r2SCAN run on Sr3Cu2Mg2P4 (No. 164) finished: lowest optical phonon at the zone centre (negative if imaginary) = 64.72 cm⁻¹
HISS run on Sc3Ir2Zn (No. 123) finished: lowest optical phonon at the zone centre (negative if imaginary) = 93.95 cm⁻¹
PBEsol+D4 run on KAlSbH (R3m), +2% biaxial strain in the (0001) plane finished: lowest optical phonon at the zone centre (negative if imaginary) = 85.19 cm⁻¹, mean electronic relative permittivity = 7.134, long-wavelength refractive index (mean over directions) = 2.671, birefringence (extraordinary less ordinary index) = -0.719
GFN1-xTB (tight binding) run on GaAl2As3 (No. 71) finished: lowest optical phonon at the zone centre (negative if imaginary) = 90.69 cm⁻¹
r2SCAN run on SiS2 (No. 58) finished: lowest optical phonon at the zone centre (negative if imaginary) = -184.2 cm⁻¹
rVV10 run on ZrTe2 (No. 166), uniaxially strained by -1.2% along [11-20] finished: lowest optical phonon at the zone centre (negative if imaginary) = 93.93 cm⁻¹
MACE-MPA-0 (machine-learned potential) run on Ti4NiGaC2 (No. 187) finished: lowest optical phonon at the zone centre (negative if imaginary) = 66.68 cm⁻¹
HSE06 run on BaLaTe2 (R-3m), +2% biaxial strain in the (0001) plane finished: lowest optical phonon at the zone centre (negative if imaginary) = 82.01 cm⁻¹
HSE06+D3(BJ) run on ordered Hf0.5Ti0.5SeTe (No. 164), uniaxially strained by +1.5% along [11-20] finished: lowest optical phonon at the zone centre (negative if imaginary) = 36.01 cm⁻¹
r2SCAN run on Cs3KRb2Au3I3 (No. 8) finished: lowest optical phonon at the zone centre (negative if imaginary) = 28.78 cm⁻¹, mean electronic relative permittivity = 3.101, long-wavelength refractive index (mean over directions) = 1.761
HSE06 run on NbPdGa (No. 187) finished: lowest optical phonon at the zone centre (negative if imaginary) = 84.28 cm⁻¹
PET-OMat-S (machine-learned potential) run on Nb3Ge5As (No. 5) finished: lowest optical phonon at the zone centre (negative if imaginary) = 108.6 cm⁻¹
r2SCAN run on B3PAsSb (No. 8) finished: lowest optical phonon at the zone centre (negative if imaginary) = 155.8 cm⁻¹, mean lattice thermal conductivity at 300 K = 150.7 W/(m K), mean lattice thermal conductivity at 300 K with a single isotope of each element = 174.8 W/(m K)
r2SCAN run on Na2SnTeO6 (No. 146), uniaxially strained by +2% along [0001] finished: lowest optical phonon at the zone centre (negative if imaginary) = 142.9 cm⁻¹, mean electronic relative permittivity = 3.062, long-wavelength refractive index (mean over directions) = 1.750, birefringence (extraordinary less ordinary index) = -0.196
PBEsol run on Sr2N2Cl (No. 15), -2% isotropic strain within the (001) plane finished: lowest optical phonon at the zone centre (negative if imaginary) = 83.06 cm⁻¹
PBEsol run on Ba4P2O (No. 64), +1% isotropic strain within the (001) plane finished: lowest optical phonon at the zone centre (negative if imaginary) = -58.73 cm⁻¹